According to r2SCAN, the (203) VLi2N2 surface (P42/nmc) has a surface energy of 0.55 J/m².
At the r2SCAN+rVV10 level, RuTeS (Pbca) shows a volume of 18.7 Å³ per atom.
According to r2SCAN+U, the (10-14) NiMgO2 surface (R-3m) has a surface energy of 1.11 J/m².
At the r2SCAN+rVV10 level, CdCo2NbP3 (P3m1) shows a magnetic moment of 0.00 μB per atom.